First-principles data

MgPt4NiPd3 (space group Fmm2)
functional: PBEsol
net magnetization: 0.08 μB per atom